MACE-MPA-0 (machine-learned potential) predicts that the point defect Ga_{Zn} in Zn3Cu2Sc3 [P-62m] (1 in 9) has an energy of substitution of -0.51 eV.
HSE06 predicts that the point defect In_{Si} in HfCo2Si2 [I4/mmm] (1 in 10) has an energy of substitution of 3.30 eV.
PBEsol predicts that Sc substituting for Ti in Zn2TiO4 [P4322] (1 in 4) has an energy of substitution of 1.25 eV.
PET-MAD-S 1.6 (machine-learned potential) gives the point defect Ga_{In} (12-fold site) in In6Pt4Ba [P-6m2] (1 in 18) an energy of substitution of 0.08 eV.
r2SCAN predicts that the point defect Zn_{Pd} (site 3 of 3) in Pd5PtGeSi2 [Amm2] (1 in 20) has an energy of substitution of 0.73 eV.
optPBE-vdW gives the point defect Sn_{Se} in 2H-ZnSe (1 in 18) an energy of substitution of 3.57 eV.
PET-OMAD-S (machine-learned potential) predicts that the point defect Al_{Zn} in Zn2CdMgO4 [Pmm2] (1 in 8) has an energy of substitution of -3.27 eV.
r²SCAN+rVV10 predicts that the point defect Cu_{Ni} (next to 3 Fe and 9 Ni) in Ni8Co3Fe [P-31m] (1 in 24) has an energy of substitution of 0.27 eV.
PBEsol gives the point defect Sn_{Al} (next to 3 As and 1 Sb) in Al3Ga2As2Sb3 [R3m] (1 in 12) an energy of substitution of 0.92 eV.
optB88-vdW predicts that Ta substituting for Ti in TiPt7 [C2/m] (1 in 4) (remark: doubtful: it includes the strain energy of another functional's geometry) has an energy of substitution of 0.49 eV.
PBEsol predicts that the point defect F_{O} (next to 1 W) in WO3 [P63/mcm] (1 in 18) has an energy of substitution of -0.81 eV.
SCAN+rVV10 predicts that Ba substituting for Rb in RbGaPH [P3m1] (1 in 9) (remark: doubtful: it includes the strain energy of another functional's geometry) has an energy of substitution of 0.06 eV.
PBEsol predicts that the point defect Pb_{Bi} in BiKO2 [C2/c] (1 in 8) has an energy of substitution of 1.31 eV.
r²SCAN+rVV10 gives the point defect Mg_{Zn} (next to 1 Pd and 2 Zn) in Zn4Pd2Ba3 [C2/m] (1 in 12) (remark: doubtful: it includes the strain energy of another functional's geometry) an energy of substitution of 0.47 eV.
PBEsol predicts that the point defect In_{Sb} in skutterudite Ru4SrSb12 (1 in 24) has an energy of substitution of 1.02 eV.
MACE-MPA-0 (machine-learned potential) predicts that the point defect Ge_{C} (next to 2 Mo, 1 Ti and 3 Zr) in MoTiZr2C4 [P-1] (1 in 16) has an energy of substitution of 2.26 eV.